Calculated properties

## H-terminated Si(110) (one H per surface Si atom), etch step (*Si)SiH3 + H(g) → *Si• + SiH4(g) (H• breaking the last Si-Si back bond; once the site has reacted with 2 H2), 1.25 nm² surface cell
r2SCAN+rVV10 results
remark: its k-points omit Γ, so the gap may be too wide
highest occupied level of the slab (before the step, relative to vacuum): -5.33 eV
lowest unoccupied level of the slab (before the step, relative to vacuum): -3.22 eV

## initially bare Ge(100), with buckled dimers (p(2×2)), after adsorbing 3.1 HCl per nm², 1.28 nm² cell
r2SCAN+rVV10 results
remark: this method missed its lab check on level shifts
highest occupied level of the slab (relative to vacuum): -5.94 eV
lowest unoccupied level of the slab (relative to vacuum): -4.54 eV

## (0001) surface of β-Si₃N₄ covered with NH₂ (6.0 nm⁻²) and NH (6.0 nm⁻²), reaction N-H* + SiH3(NiPr2) → N-SiH2(NiPr2)* + H2 (first ligand exchange), 1.50 nm² supercell
r2SCAN+rVV10 results
highest occupied level of the slab (before the step, relative to vacuum): -4.24 eV
lowest unoccupied level of the slab (before the step, relative to vacuum): -0.54 eV
change in the cell's outward dipole (at the transition state, from the surface before the step): -0.43 e Å

## OH-terminated amorphous SiO₂ (4.1 OH nm⁻²), etch step (*O)3SiCl + HCl(g) → (*O)2SiCl2 + *OH (HCl breaking the Si-O back bond), at the silicon atom originally bound to oxygen at 1.61, 1.62 and 1.64 Å and to chlorine at 2.04 Å, with the 1.64 Å bond being cleaved, 1.45 nm² slab model
r2SCAN+rVV10 results
remark: one patch of a glass that a learned potential made; one site of one small amorphous model; the reference surface relaxed to a lower form; the surface is metastable, as it has a lower form
highest occupied level of the slab (before the step, relative to vacuum): -7.96 eV
lowest unoccupied level of the slab (before the step, relative to vacuum): -1.66 eV
change in the cell's outward dipole (at the transition state, from the surface before the step): -0.39 e Å

## HF-treated Al₂O₃(0001) (alpha phase, bare before treatment, 0.7 molecules adsorbed per nm²), 1.37 nm² surface cell
HSE06//r2SCAN+rVV10 results
highest occupied level of the slab (relative to vacuum): -7.82 eV
lowest unoccupied level of the slab (relative to vacuum): -1.75 eV

## hydroxylated m-HfO₂(001) (7.6 bridging OH nm⁻²) after exchange of 3.8 OH nm⁻² for F, 1.05 nm² surface cell
HSE06//r2SCAN+rVV10 results
highest occupied level of the slab (relative to vacuum): -8.62 eV
lowest unoccupied level of the slab (relative to vacuum): -2.64 eV

## AlN(10-10), with one NH2 on each top Al and one H on each top N, reaction NH2* + H2S → SH* + NH3 (surface group's replacement), 0.93 nm² cell
r2SCAN+rVV10 results
highest occupied level of the slab (before the step, relative to vacuum): -5.28 eV
lowest unoccupied level of the slab (before the step, relative to vacuum): -1.14 eV
highest occupied level of the slab (after the step, with any gaseous product gone, relative to vacuum): -5.62 eV
lowest unoccupied level of the slab (after the step, with any gaseous product gone, relative to vacuum): -1.55 eV

## Si₀.₅Ge₀.₅(100)-(2×1) bearing one H on each dimer atom, following adsorption of 4.9 HCl per square nanometre, 1.23 nm² surface cell
r2SCAN+rVV10 results
remark: a rebuilt layer, which a real surface needn't reach; one random arrangement of the alloy; this method missed its lab check on level shifts
highest occupied level of the slab (relative to vacuum): -5.66 eV
lowest unoccupied level of the slab (relative to vacuum): -4.04 eV